First-principles data

HfSiC2 (P63mc) was studied in DFT (PBEsol), where its conduction-band effective mass equals 0.50 m0. orthorhombic ordered Si0.25Ge0.75O2 (#65) was studied in RPBE, where its energy relative to the Immm ordering equals -2.303 meV atom⁻¹. Within GW (G₀W₀@PBE), rhombohedral ordered Hf0.5Zr0.5NiSn (#160) (uniaxial strain ∥ [0001]: -1%) is found to have a theoretical energy gap of 0.81 eV. Within DFT-LDA, tetragonal AuCdSb3 (#107) is found to have a theoretical energy gap of 0.00 eV. monoclinic Sc5Al2N7 (#12) was studied in MS2, where its m_h* (harmonic average over directions) equals 0.408 m0. Within DFT (PBEsol), trigonal RuPd2NiSi2 (#156) is found to have a cell length a of 4.118 angstrom, a unit-cell edge length c of 5.295 angstrom, a ρ of 9.156 g/cm3 and a mean nearest-neighbor separation of 2.466 angstrom. Within SevenNet-l3i5+D3(BJ) (machine-learned potential), rhombohedral BiSbSe3 (#160) is found to have a bulk modulus B of 39 GPa. Within r2SCAN meta-GGA, W2MoTaN4 (P3m1) (-3.6% uniaxial strain along [1-100]) is found to have a DOS near E_F (about ±0.2 eV) of 0.295 states/eV per atom. Within vdW-DF-C09, monoclinic ZrSi3O8 (#12) is found to have a conduction-band effective mass of 1.19 m0. TaMo5N6 (C2/m) was studied in DFT (PBE), where its formation energy equals -0.57 eV/atom. When SnTe (Fm-3m) is measured, the band gap is 0.18 eV. NaCl-type SnTe was studied in PBEsol+SOC, where its theoretical energy gap equals 0.16 eV. Within MS2, cubic RhAl2 (#225) is found to have a formation energy of -0.61 eV/atom. hexagonal CdHgPbSe3 (#174) was studied in DFT (PBE), where its formation energy equals -0.11 eV/atom. Experiment gives unstrained InSe (rhombohedral, R3m) a density of 5.53 g/cm³. Experiment gives unstrained InSe (γ-3R, R3m) a = 4, c = 24.946 Å (single crystal). γ-InSe (uniaxial strain ∥ [11-20]: +0.75%) was studied in PBE+D3(BJ), where its cell length a equals 4.038 angstrom, its unit-cell edge length c equals 24.85 angstrom, its ρ equals 5.474 g/cm3, its mean nearest-neighbor separation equals 2.661 angstrom, its shortest In nearest-neighbour distance equals 2.660 angstrom and its distance from indium to the furthest atom in its first coordination sphere equals 2.794 angstrom. Within rev-vdW-DF2, 2H-Ge (uniaxial strain ∥ [11-20]: +2%) is found to have an elastic strain energy of 3.003 meV atom⁻¹ and a uniaxial stress (+ tensile, − compressive) of 2.043 GPa. Within HSE06@PBE, a sheet of GeAsSe is found to have an ionisation energy of 6.18 eV.